Simulation summary

crystal, space group, theory, result
monoclinic Na2CeCu2Te4, C2/m, r²SCAN+rVV10, K0 30 GPa
monoclinic IrCu2, C2/m, DFT (r2SCAN), average volume of iridium atoms by Bader partitioning 15.7 Å³; average volume of copper atoms by Bader partitioning 11.0 Å³
orthorhombic Ga2GeO5, Cmcm, r²SCAN shifted to the HSE06 gap, "E_onset (direct absorption, α = 1/μm) 5.07 eV; computed E_onset − Eg 0.52 eV; E_onset (direct absorption, α = 10/μm) 5.86 eV; direct-transition absorption coefficient α(589 nm) 0.00 per μm; ideal solar cell efficiency η (thickness L = 0.5 μm, direct absorption) 0.0 %"
trigonal La9Al3N2, P-3m1, DFT (r2SCAN), formation enthalpy -0.7 eV per atom
Na3NiSn3O8, R-3m, hybrid DFT (HSE06), largest unsigned sphere-projected magnetic moment among nickel sites 1.71 μB
rhombohedral Ti2Co3Ge2, R3m, DFT (r2SCAN), nearest-neighbour bond length d(Ti–Co) 2.40 Å; nearest-neighbour bond length d(Co–Ge) 2.42 Å
monoclinic K3Er2BiTe6, C2/m, r²SCAN+rVV10, me* 0.99 m0
monoclinic ordered YSn0.5Ge0.5, P21/m, DFT (r2SCAN), Y 4d contribution to N(EF) in states per eV per Y atom 0.65; Sn 5s contribution to N(EF) in states per eV per Sn atom 0.005; Sn 5p contribution to N(EF) in states per eV per Sn atom 0.22; Ge 4s contribution to N(EF) in states per eV per Ge atom 0.006; Ge 4p contribution to N(EF) in states per eV per Ge atom 0.17